HfMoSn2S8 (C2/m) (at 0.5 GPa) was studied in PET-OMat-S (machine-learned potential), where its volume equals 23.4 Å³/atom.
Within r2SCAN+D3(BJ), BaRaPd2O6 (P3m1) (remark: doubtful) is found to have a hole mass (harmonic mean over directions) of 2.019 m_e.
Within r2SCAN, YScPdPt (Amm2) is found to have a density of states within about 0.2 eV of the Fermi level of 0.644 states/eV per atom, a mean Fermi velocity of 4.396 10⁵ m/s, a Drude plasma energy (mean over directions) of 4.284 eV and a resistivity times mean free path, ρλ (mean over directions) of 13.61 10⁻¹⁶ Ω m².
monoclinic AgAlSSe (No. 9) was studied in rev-vdW-DF2, where its mean electron effective mass equals 0.17 m_e.